compound & symmetry & case & functional & result \\
\hline
monoclinic Sc$_{4}$PSeS$_{2}$ & P2/m & - & PET-OMat-S (machine-learned potential) & atomic volume 19 Å³/atom \\
rhombohedral Au$_{6}$Al & R-3 & 20 GPa & DFT (r2SCAN) & cell parameter a 11.60 angstrom; c lattice constant 2.812 angstrom; crystallographic density D$_{x}$ 18.39 g/cc; average distance from each atom to its closest neighbor 2.567 angstrom; shortest Au nearest-neighbour distance 2.567 angstrom; distance from Au to its farthest first-shell neighbor 2.896 angstrom \\
Cs2IrF6 & Fm-3m & - & DFT (r2SCAN) & DOS within ~0.2 eV of E$_{F}$ 0.912 states/eV per atom; spin polarisation of the electronic states near the Fermi level -100 %; largest on-site spin moment 0.717 μB \\
monoclinic Sr$_{6}$LiMgIn$_{4}$ & C2/m & -1% [100] uniaxial strain & DFT (r2SCAN) & distance from In to its farthest first-shell neighbor 3.576 angstrom \\